PET-MAD-S 1.6 (machine-learned potential) run on ordered ScAl0.5Ga0.5Sb2 (space group P4/mmm, #123) finished: bulk modulus = 64 GPa
Stillinger-Weber (force field) run on ordered Hg0.5Zn0.5S (space group P3m1, #156) finished: bulk modulus = 87 GPa
SevenNet-l3i5 (machine-learned potential) run on cadmium copper aluminum oxide CdCuAl4O8 (space group F-43m, #216) finished: bulk modulus = 176 GPa
DFT (PBEsol) run on Cr2FeRuN (space group P4/mmm) finished: bulk modulus = 317 GPa